Within GFN1-xTB (tight binding), Al2Ga2P2AsSb [Cm] (2 + 2 superlattice) is found to have an average volume per atom of 23 Å^3/atom.
A sheet of BiSbTe3 (bilayer, one layer rotated by 180°, Te over deeper-lying Te) was studied in PBE+D3(BJ), where its binding energy per unit area between the two layers equals 0.427 J m-2.
CrMo [Cmmm] ((3,3) superlattice) was studied in PBEsol, where its avg. distance from Mo to its 8 NNs equals 2.652 Å.
Within LAK, Pd4SnPbGe2 [P21] ((2,2) superlattice) is found to have an average DOS within approximately ±0.4 eV of the Fermi level of 0.282 states/eV per atom.